Calculated properties

Crystal	Symmetry	Case	Functional	Calculated energy band gap [eV]
SrPtZn	P4/nmm	-	HSE06 hybrid DFT	0.00
SrNi4In2 (101) surface	I4/mcm, #140	d_slab = 5.5 Å	HSE06 hybrid DFT	0.00
Ba2SrAu3In9	Fmm2, #42	-	HSE06 hybrid DFT	0.00
ordered CsCaAs0.5Sb0.5	P4mm, #99	-	DFT (PBEsol)	1.63
Ru3Ge	P63/mmc	-	LAK	0.00
LaCu2	-	(110) film, about 13 Å thick	DFT (PBEsol)	0.00
Mg2Ir3Sb	-	thin film exposing the (10-10) face, ca. 8 Å thick, in the ordered crystal's own setting	BEEF-vdW	0.00
ordered CdSn2Se0.5S2.5	Amm2, #38	-	HSE06 hybrid DFT	0.00